Simulation summary

r2SCAN gives YMn3Al9 [No. 12] a single-crystal elastic constant C46 of -7.8 GPa. r2SCAN predicts that BaIn3Sn2 [No. 12] has a single-crystal elastic constant C44 of 15.3 GPa, a single-crystal elastic constant C55 of 20.5 GPa, a single-crystal elastic constant C66 of 18.5 GPa, a single-crystal elastic constant C15 of 0.8 GPa, a single-crystal elastic constant C25 of -2.2 GPa and a single-crystal elastic constant C35 of 0.3 GPa. r²SCAN+rVV10 gives MnZrTe3 [P21/m] a single-crystal elastic constant C46 of 0.6 GPa. r²SCAN+rVV10 gives MnAs4S7 [No. 12] a single-crystal elastic constant C44 of 10.5 GPa, a single-crystal elastic constant C55 of 14.9 GPa, a single-crystal elastic constant C66 of 49.7 GPa, a single-crystal elastic constant C15 of 1.0 GPa, a single-crystal elastic constant C25 of 1.3 GPa and a single-crystal elastic constant C35 of 2.1 GPa. r²SCAN+rVV10 gives YAg5Te4 [No. 71] (remark: elastically unstable) a single-crystal elastic constant C11 of 82.6 GPa, a single-crystal elastic constant C12 of 51.1 GPa, a single-crystal elastic constant C13 of 35.8 GPa, a single-crystal elastic constant C22 of 88.8 GPa, a single-crystal elastic constant C23 of 36.5 GPa and a single-crystal elastic constant C33 of 70.5 GPa. r²SCAN+rVV10 predicts that La5As4Te [No. 12] has a single-crystal elastic constant C44 of 36.3 GPa, a single-crystal elastic constant C55 of 48.2 GPa, a single-crystal elastic constant C66 of 63.6 GPa, a single-crystal elastic constant C15 of -7.6 GPa, a single-crystal elastic constant C25 of -16.9 GPa and a single-crystal elastic constant C35 of 24.7 GPa. r2SCAN predicts that Na5Pr4Si4O16F [I-4] has a single-crystal elastic constant C11 of 140 GPa, a single-crystal elastic constant C12 of 83.0 GPa, a single-crystal elastic constant C13 of 68.1 GPa, a single-crystal elastic constant C33 of 148 GPa, a single-crystal elastic constant C44 of 48.4 GPa and a single-crystal elastic constant C66 of 33.4 GPa. r²SCAN+rVV10 gives FeNbTe2 [P21/c] a single-crystal elastic constant C46 of -2.2 GPa. r2SCAN predicts that Lu2WO6 [No. 13] has a single-crystal elastic constant C44 of 89.4 GPa, a single-crystal elastic constant C55 of 97.0 GPa, a single-crystal elastic constant C66 of 65.2 GPa, a single-crystal elastic constant C15 of -6.2 GPa, a single-crystal elastic constant C25 of -10.8 GPa and a single-crystal elastic constant C35 of -28.7 GPa. r2SCAN predicts that Fe5Co2 [No. 12] has a single-crystal elastic constant C44 of 131 GPa, a single-crystal elastic constant C55 of 102 GPa, a single-crystal elastic constant C66 of 132 GPa, a single-crystal elastic constant C15 of 23.2 GPa, a single-crystal elastic constant C25 of 1.6 GPa and a single-crystal elastic constant C35 of -32.6 GPa. r2SCAN predicts that MnPt5Cu4 [No. 51] (remark: elastically unstable) has a single-crystal elastic constant C44 of 95.7 GPa, a single-crystal elastic constant C55 of -20.2 GPa and a single-crystal elastic constant C66 of 88.3 GPa. r2SCAN predicts that Pt2GaSi2 [P63/mmc] has a single-crystal elastic constant C11 of 216 GPa, a single-crystal elastic constant C12 of 166 GPa, a single-crystal elastic constant C13 of 99.3 GPa, a single-crystal elastic constant C33 of 328 GPa and a single-crystal elastic constant C44 of 74.0 GPa. r2SCAN gives Fr3Ca2H7 [No. 139] a single-crystal elastic constant C11 of 40.2 GPa, a single-crystal elastic constant C12 of 10.2 GPa, a single-crystal elastic constant C13 of 8.0 GPa, a single-crystal elastic constant C33 of 34.7 GPa, a single-crystal elastic constant C44 of 8.6 GPa and a single-crystal elastic constant C66 of 18.4 GPa. r²SCAN+U gives Cu3Mn4O12 [No. 204] a single-crystal elastic constant C11 of 395 GPa, a single-crystal elastic constant C12 of 126 GPa and a single-crystal elastic constant C44 of 104 GPa. r2SCAN predicts that Ca8Pd2Zn [No. 8] (remark: elastically unstable) has a single-crystal elastic constant C46 of 2.1 GPa. r2SCAN gives Sr7V4Te12O41 [No. 2] a single-crystal elastic constant C44 of 20.1 GPa, a single-crystal elastic constant C55 of 28.1 GPa, a single-crystal elastic constant C66 of 12.3 GPa, a single-crystal elastic constant C14 of -1.5 GPa, a single-crystal elastic constant C15 of 0.2 GPa and a single-crystal elastic constant C16 of -0.6 GPa.